crystal & system & theory & remark & result \\
\hline
clean Mo(110) surface & surface Mo atom (bonded to H and 10 Mo, and to C and Co of the adsorbate; 0.1 Å above the adsorbate-free surface's top heavy atom) beside intact adsorbed CoCp2, coverage 0.89 per nm² & PBEsol ΔSCF on r2SCAN+rVV10 geometries & its lab check passed, but had no case like this; partly dissociated, with a bond stretched by over 18% & binding energy of the Mo 3d5/2 photoemission line (zero at the Fermi level, calibrated using one measured line) 227.84 eV; Mo 3d5/2 chemical shift referenced to the substrate's own Mo 3d5/2 line -0.06 eV \\
amorphous Ta$_2$O$_5$ with a surface OH concentration of 4.7 per nm² & reaction O-H* + AlEt3 → O-AlEt2* + C2H6 (first ligand exchange), 1.27 nm² cell & rev-vdW-DF2//r2SCAN+rVV10 & r2SCAN+rVV10 missed its lab check on barriers; one patch of a glass that a learned potential made & forward reaction barrier from the adsorbed state 0.20 eV; ΔE$_{TS}$ with reactants at infinite separation as reference -1.46 eV; reverse barrier height with respect to the products in their adsorbed state 1.09 eV \\
amorphous In-Zn-O with In:Zn = 1:3 & O atom (neighbours Zn at 1.94 Å (which has 4 O), Zn at 2.01 Å (4 O), Zn at 2.03 Å (4 O), In at 2.06 Å (5 O)), defect-free, quenched sample 3, rearranged to a lower form, 1 eV broadening, energy scale calibrated to ZnO's measured peak & r2SCAN with a full core hole & such values missed their lab check; a learned potential made the glass & E$_{onset}$ (O K-edge, σ = 0.25 Mb) 531.72 eV; O K-edge XAS intensity-weighted average energy (IWAE, 528–548 eV) 538.87 eV; 1st peak energy in O K-XANES (of 4 peaks) 534.4 eV; O K-edge absorption peak energy (2nd of 4 peaks) 538.8 eV; position of the 3rd of 4 oxygen K-edge X-ray absorption peaks 543.2 eV; O K-edge NEXAFS peak position (4th of 4) 547.2 eV \\
methylated a-SiO$_2$ slab modeling SiOCH, bearing 2.8 Si-CH$_3$ groups and 1.4 OH groups per nm² & inhibitor layer of FC6H4NH2 (bound by FC6H4NH2 → C6H5NF* + H*, opening a bond of the surface), 1.45 nm² cell, 0.7 molecules per nm² & r2SCAN+rVV10 & one patch of a glass that a learned potential made; the slab may have a lower form; this layer may not form & projected vdW area of the molecules per unit surface area, overlaps counted once 0.28; maximum pinhole diameter 9.5 Å; average elevation of the molecules' outermost atoms above the surface 4.0 Å \\
4H-CdHfO$_3$ & stress-free, space group P1 & r2SCAN+rVV10 & not checked against measurements; the 4H hexagonal cell's phonons weren't tested & average distance from Cd to its bonded neighbors 2.261 Å; effective coordination number (ECoN) of Cd 4.7; average distance from Hf to its bonded neighbors 2.082 Å; effective coordination number (ECoN) of Hf 5.8 \\
amorphous AlF3 & reaction AlBr* + F* + HBr(g) → AlBr2* + HF(g) at a top Al atom (originally bonded to 5 F), 1.39 nm² cell & rev-vdW-DF2//r2SCAN+rVV10 & not checked against measurements; one site of one small amorphous model & energy change on ligand uptake 0.48 eV \\
bare (10$\bar{1}$0) face of AlN & Al atom (in C2H6Al; bonded to 2 C, and to 2 N of the surface) of reacted AlMe3 (split into C2H6Al (on Al and N) and CH3 (on Al)), coverage 1.08 per nm² & r2SCAN ΔSCF on r2SCAN+rVV10 geometries & its lab check passed, but had no case like this; other products may be lower & Al 2p3/2 chemical shift referenced to the substrate's own Al 2p3/2 line 1.04 eV; initial-state component of the Al 2p3/2 binding energy shift with respect to the substrate line 0.86 eV; screening component of the substrate-referenced aluminum 2p3/2 binding-energy shift 0.18 eV \\
amorphous InGaZnO$_4$ with a low mass density of 4.75 g cm⁻³ & O atom (bonded to 1 In and 2 Ga at 1.89 to 2.22 Å), defect-free, quenched sample 4 & r2SCAN & such values missed their lab check; a learned potential made the glass & ¹⁷O quadrupolar coupling constant C_Q 4.80 MHz; quadrupolar asymmetry 0.34 \\